Calculated properties

## Sc2GaAl3N6 in Cm, +2% uniaxial strain along [001], other dimensions held
DFT-LDA results
CBM effective mass: 0.29 m0

## Al2CS in P3m1, no. 156, (11-20) plane strained biaxially by -2.4%, remaining dimensions unchanged
SCAN results
CBM effective mass: 0.37 m0

## LiCuH2 in R-3m, no. 166, initial symmetry C2/m
optB88-vdW results
CBM effective mass: 0.17 m0

## LuGa2AlSe6 in R3, no. 146
DFT (PBEsol) results
CBM effective mass: 0.10 m0

## NaLiBi2O6 in R32, no. 155
DFT (PBEsol) results
CBM effective mass: 0.57 m0

## Pb2ZrTiO6 in Amm2, no. 38
DFT (PBEsol) results
CBM effective mass: 0.85 m0

## CdSiMoO6 in P312, no. 149
BLYP results
CBM effective mass: 1.17 m0

## Ta2O5 in Cm
DFT (PBE) results
CBM effective mass: 2.28 m0

## InGa2N3 in Cm, no. 8, biaxially strained by +2% in the (100) plane
GLLB-SC results
CBM effective mass: 0.11 m0

## W4Se7Te in P3m1, -3% biaxial strain in the (0001) plane
DFT (PBE) results
CBM effective mass: 0.40 m0

## Sc2GaN3 in Immm, no. 71
LAK results
CBM effective mass: 0.44 m0

## ScInAlN3 in Cm, no. 8
vdW-DF-C09 results
CBM effective mass: 0.30 m0

## ordered Ge0.5Si0.5O2 in C2221, no. 20, uniaxially strained by +2% along [001]
GLLB-SC results
CBM effective mass: 0.59 m0

## ScAlB2N4 in P1, no. 1, P1 site ordering, fraction of unlike pairs = 67%
DFT (PBEsol) results
CBM effective mass: 0.98 m0

## KScHf2O6 in Amm2, no. 38
AM05 results
remark: doubtful
CBM effective mass: 1.85 m0

## chalcopyrite CuAlS2, uniaxially strained by +1% along [100]
revPBE+D3(BJ) results
CBM effective mass: 0.21 m0
measured: unstrained CuAlS2 (I-42d): electron mass 0.12 m_e (single crystal, exciton reflectivity analysis)

## CTi2O6 in C2, no. 5
DFT (PBEsol) results
remark: doubtful
CBM effective mass: 1.87 m0

## Pb3Ta2O8 in C2, no. 5
PBE+U results
remark: doubtful: it relaxed to a cell whose proportions differ from the given one's by over 8%
CBM effective mass: 0.95 m0

## ScGaO3 in R32, no. 155
DFT (PBE) results
CBM effective mass: 0.46 m0

## ordered Ga0.75Al0.25N in Amm2, no. 38
DFT (PBE) results
CBM effective mass: 0.21 m0

## AlPb2TaO6 in Fm-3m, no. 225
r2SCAN meta-GGA results
CBM effective mass: 0.28 m0

## WMo3S5Se3 in Cm, no. 8, (100) plane strained biaxially by +2.4%, remaining dimensions unchanged
GFN1-xTB (tight binding) results
CBM effective mass: 0.81 m0

## ordered Sn0.75Si0.25O2 in C2/m, no. 12
DFT (PBE) results
CBM effective mass: 0.22 m0

## NbVO5 in Cm, -1.2% biaxial strain in the (001) plane
RPBE results
CBM effective mass: 1.59 m0

## MoSSe in P63mc, no. 186, uniaxially strained by -0.8% along [1-100]
TASK results
remark: doubtful
CBM effective mass: 0.56 m0

## Sc2GeSiO7 in Cm, +2.4% biaxial strain in the (010) plane
DFT (PBEsol) results
CBM effective mass: 2.53 m0

## SrTi2SnO6 in R32, no. 155
DFT (PBE) results
remark: doubtful
CBM effective mass: 0.69 m0

## PbHf2SiO8 in Pm
DFT (PBEsol) results
CBM effective mass: 0.43 m0

## ZnSnO3 in R32, -2.4% biaxial strain in the (0001) plane
DFT-LDA results
CBM effective mass: 0.17 m0

## Cd2Bi2S4IBr in Cm, no. 8, biaxially strained by +3.6% in the (001) plane
r2SCAN meta-GGA results
CBM effective mass: 0.36 m0

## ordered Ge0.75Si0.25O2 in P2/m, no. 10, at p = 10 GPa
GLLB-SC results
CBM effective mass: 0.36 m0

## Cu2PbO2 in C2/c, no. 15, [001]–[010] shear strain: +3.38%
PW91 results
CBM effective mass: 0.42 m0